We ran learned potential, on a structure that it relaxed and DFT didn't on trigonal Sn5Au4Mg(0001) (P3m1) and found that its O adsorption energy from a machine-learned potential (structure relaxed with the same potential) is 0.64 eV.